Computed values

transition-state theory on HSE06-D3(BJ)//r2SCAN+rVV10 with a CCSD(T) cluster correction gives the etch step (*O)3Si(NH2) + HF(g) + H2O(g) → (*O)3SiF + H2O(g) + NH3(g) (HF replacing NH2, with H2O as the proton's relay) on α-cristobalite SiO2(101) with 4.9 single silanols per nm² (1.63 nm² cell) (remark: r2SCAN+rVV10 missed its lab check on barriers; the products lie above the transition state) a log10 of the rate constant of crossing the barrier in s⁻¹ (from the adsorbed state, 25 °C) of 0.1, a log10 of the rate constant of crossing the barrier in s⁻¹ (from the adsorbed state, 250 °C) of 4.8 and a log10 of the rate constant of crossing the barrier in s⁻¹ (from the adsorbed state, 600 °C) of 7.3. transition-state theory on r2SCAN+rVV10 gives the reaction CH3* + H* → CH4(g) (recombinative desorption) at the two atoms of the upper terrace's last dimer (Ge-CH3 and Ge-H) on stepped Si(001)-(2×1) (rebonded SB steps, otherwise clean) (4.73 nm² cell) (remark: this method missed its lab check on barriers; a higher saddle may lie on the way; other bonds change too; the steps were kept buckled, though a level form with spins is lower in some methods; the surface rearranged as it relaxed) a log10 of the rate constant of crossing the barrier in s⁻¹ (400 °C) of -2.5, a log10 of the rate constant of crossing the barrier in s⁻¹ (600 °C) of 1.2, a log10 of the rate constant of crossing the barrier in s⁻¹ (800 °C) of 3.5 and a log10 of the rate constant of crossing the barrier in s⁻¹ (1000 °C) of 5.1. transition-state theory on HSE06-D3(BJ)//r2SCAN+rVV10 gives the etch step (*Si)2SiF2 → the surface without it + SiF2(g) (SiF2 leaving; once the site has reacted with 1 F2) on Si(100)-(2×1), with one F on each dimer atom (1.18 nm² cell) (remark: r2SCAN+rVV10 missed its lab check on barriers; the products lie above the transition state; the saddle may be that of another motion) a log10 of the rate constant of crossing the barrier in s⁻¹ (25 °C) of -33.3, a log10 of the rate constant of crossing the barrier in s⁻¹ (250 °C) of -12.4 and a log10 of the rate constant of crossing the barrier in s⁻¹ (600 °C) of -1.2.